[DFT (PBEsol)] Cd3ZnS2Se2 (P3m1): ΔEf = -0.58 eV atom⁻¹
[PBE+U] CaInCrF6 (P321): ΔEf = -3.16 eV atom⁻¹
[PET-OMat-S (machine-learned potential)] Mg5HgTe6 (P3m1): ΔEf = -0.76 eV atom⁻¹
[DFT (PBE)] Pb2Ge5Si5 (#6) (remark: doubtful: it includes the strain energy of another functional's geometry): ΔEf = 0.21 eV atom⁻¹